DFT results

pristine Pt(111), surface Pt atom (bonded to H and 9 Pt; level with the adsorbate-free surface's top heavy atom; one of 3 alike) beside reacted SiHCl3 (split into Cl3Si (on Pt) and H (on Pt)), adsorption density 0.94 nm⁻² / r2SCAN+rVV10 (remark: other products may be lower) / bond length Pt-H 1.88 Å / shortest bond length Pt-Pt 2.74 Å / longest bond length Pt-Pt 2.86 Å